Computed values

* first intermediate in the aqueous oxidation of the Si-Sn bond of SiH3-SnH3 (a cluster model of SiGeSn) by HO2⁻, 3 further explicit waters, etchant at 1 mol/L, multistep oxidation; at this point: adduct: B3LYP-D4/C-PCM interatomic distance r(Si-Sn) for the bond to the departing group 2.618 Å, silicon–oxygen distance in the new bond 1.934 Å, angle between the newly formed bond and the leaving-group bond 82 deg